Simulation summary

1. fluorinated MgO(111), with 13.1 F per nm², reaction Mg(CH3)* + F* + CH4(g) → Mg(CH3)2* + HF(g) at a top Mg atom (originally bonded to 3 O and 3 F), surface area of 1.22 nm² per cell: HSE06-D3(BJ)//r2SCAN+rVV10 (remark: not checked against measurements) reaction energy for uptake of the ligand 3.08 eV